{"compound": "Mn₂Ba₈O₉", "space_group": "P-3m1, no. 164", "method": "r²SCAN", "formation enthalpy [eV per atom]": -2.47}